Task: estimate the rMS-RPBEl result for Mo$_{6}$SnPb [P4/mmm].
Answer: formation energy 0.44 eV/atom

Task: estimate the DFT-HSE06 result for Ti5Cu3 [P4/mmm].
Answer: average DOS within approximately ±0.2 eV of the Fermi level 0.524 states/eV per atom

Task: estimate the SevenNet-l3i5 (machine-learned potential) result for CaLaPd$_{2}$As$_{2}$ [P$\bar{3}$m1] (-0.75% biaxial strain in the (0001) plane).
Answer: energy difference ΔE with respect to the unstrained lattice 1.230 meV atom⁻¹ and average in-plane stress (σ$_{xx}$ + σ$_{yy}$)/2 (tensile > 0) -1.186 GPa

Q: What does rev-vdW-DF2 give for WHfS$_{4}$ [P$\bar{6}$m2]?
A: The theoretical band gap E$_{g}$ is 0.00 eV.

Task: estimate the DFT-r2SCAN result for Ca$_{4}$TeSF$_{4}$ [Cmmm] (+2.4% uniaxial strain along [010], other dimensions held).
Answer: median optical excitation energy 6.240 eV, energy difference ΔE with respect to the unstrained lattice 3.267 meV atom⁻¹ and uniaxial stress (tension positive) 2.743 GPa

Q: What does MN15-L give for LiAgC$_{2}$ [P$\bar{6}$m2] (+1.5% biaxial strain in the (0001) plane)?
A: The electron band mass is 0.36 m₀.

Q: What does DFT-r2SCAN give for PtCuPTe2 [Cmc21]?
A: The Debye characteristic temperature from elastic data is 259.1 K.

Task: estimate the PBEsol+D3(BJ) result for Ca$_{2}$GeP$_{2}$ [Cmc2$_{1}$] (remark: doubtful: the gap is so narrow that the bands may be crossed or inverted).
Answer: theoretical direct gap E$_{g}$,dir 0.639 eV

Q: What does DFT-HSE06 give for Ta3NbRu2 [P1]?
A: The theoretical band gap E$_{g}$ is 0.00 eV.

Q: What does DFT-PBEsol give for Ag$_{2}$LiSbTe$_{4}$ [I$\bar{4}$2m]?
A: The G$_{VRH}$ is 8.20 GPa, the VRH Young's modulus is 22.67 GPa, the C11 is 37.62 GPa, the C12 is 27.85 GPa, the C13 is 29.76 GPa and the C33 is 42.54 GPa.

Task: estimate the PET-OMat-S (machine-learned potential) result for BaPtAl2 [Cmcm] (remark: without LO-TO splitting).
Answer: ω$_{max}$(Γ) 319 cm-1

Task: estimate the DFT-r2SCAN result for ordered TaMo$_{0.5}$W$_{0.5}$Co$_{4}$ [P$\bar{4}$m2].
Answer: mean atomic volume 12.0 Å^3/atom

Q: What does DFT (LDA) give for Sr$_{2}$CaRuO$_{6}$ [I4/m] (-2.4% biaxial strain in the (001) plane)?
A: The mean atomic volume is 12.5 Å^3/atom.

Task: estimate the HSE06+D3 result for CS$_{2}$ [Cmce] (at 1 GPa).
Answer: first-shell S bond distance (max.) 1.541 Å and volume strain ε$_{V}$ -15.27 %

Task: estimate the DFT (LDA) result for VGa$_{4}$ [Im$\bar{3}$m].
Answer: average DOS within approximately ±0.4 eV of the Fermi level 0.825 states/eV per atom, spin polarization near the Fermi level -8.31 % and maximum local spin moment 0.251 μ_B

Q: What does DFT-PBEsol give for MoCo5Si4 [P4/mmm]?
A: The C13 is 238.2 GPa, the C33 is 289.8 GPa, the C44 is 107.1 GPa, the maximum local spin moment is 0.502 μ_B, the ν (Hill average) is 0.363 and the polycrystalline longitudinal sound velocity is 6.740 km/s.

Task: estimate the HISS result for CuZn [Pmmn] (remark: doubtful: it relaxed to a cell whose proportions differ from the given one's by over 8%).
Answer: theoretical band gap E$_{g}$ 0.00 eV
Experiment gives CuZn (Pm-3m) a band gap of 0 eV (metallic, no gap).

Task: estimate the DFT-HSE06 result for Ge$_{3}$SeTe$_{2}$ [P3m1].
Answer: theoretical direct gap E$_{g}$,dir 0.936 eV

Q: What does DFT-HSE06 give for Zr$_{4}$C$_{2}$NO [P2/m]?
A: The average DOS within approximately ±0.4 eV of the Fermi level is 0.232 states/eV per atom.

Q: What does DFT-r2SCAN give for Mg2MoInO6 [R3] (-1% biaxial strain in the (0001) plane)?
A: The a is 5.168 Å, the unit-cell parameter c is 14.20 Å, the density ρ is 5.390 g/cm3, the mean NN distance is 1.981 Å, the minimum first-shell coordination distance d$_{min}$ of Mg is 1.992 Å and the first-shell Mg bond distance (max.) is 2.174 Å.

Q: What does WC give for BaCaBiBr [R$\bar{3}$m] (-4.5% uniaxial strain along [1-100], other dimensions held)?
A: The electron band mass is 0.22 m₀.

Q: What does DFT-r2SCAN give for HfAgSi$_{2}$ [P4/nmm]?
A: The average DOS within approximately ±0.2 eV of the Fermi level is 0.383 states/eV per atom, the G$_{VRH}$ is 75.41 GPa, the VRH Young's modulus is 189.3 GPa, the C11 is 225.4 GPa, the C12 is 114.6 GPa and the C13 is 83.42 GPa.

Task: estimate the CAM-B3LYP result for bismuthinite (Bi2S3) [Pnma] (-1.5% biaxial strain in the (100) plane).
Answer: theoretical band gap E$_{g}$ 4.51 eV
When unstrained Bi2S3 (orthorhombic, Pnma) is measured, the band gap is 1.3 eV.

Task: estimate the DFT-PBEsol result for In5Ga2ScN8 [P3m1].
Answer: mean atomic volume 14.3 Å^3/atom